Simulation summary

r2SCAN gives Ca₂Pd₅Cu₂Ge [P4/mbm] a width of the energy range where the principal components of Re ε differ in sign of 0.00 eV and a ⟨ε2^inter⟩ (800–2500 nm) of 31.
r2SCAN predicts that La₂MgZr [P4/mmm] has a width of the energy range where the principal components of Re ε differ in sign of 0.00 eV and a ⟨ε2^inter⟩ (800–2500 nm) of 50.
r2SCAN gives MgNiIrSn [I-4m2] a width of the energy range where the principal components of Re ε differ in sign of 0.00 eV and a ⟨ε2^inter⟩ (800–2500 nm) of 26.
r2SCAN gives AgAu₃Sn₂ [Cmcm] a width of the energy range where the principal components of Re ε differ in sign of 0.00 eV and a ⟨ε2^inter⟩ (800–2500 nm) of 49.
r2SCAN gives Nb₃IrPt₂ [P4/mmm] a width of the energy range where the principal components of Re ε differ in sign of 0.00 eV and a ⟨ε2^inter⟩ (800–2500 nm) of 37.
r2SCAN predicts that Mg₂Rh₃Zn [Cmmm] has a width of the energy range where the principal components of Re ε differ in sign of 0.00 eV and a ⟨ε2^inter⟩ (800–2500 nm) of 19.
r2SCAN gives ZrWAl [Imma] a width of the energy range where the principal components of Re ε differ in sign of 0.00 eV and a ⟨ε2^inter⟩ (800–2500 nm) of 39.
r2SCAN gives Y₃Mg₃Pd₂Au [P-62m] a width of the energy range where the principal components of Re ε differ in sign of 0.00 eV and a ⟨ε2^inter⟩ (800–2500 nm) of 40.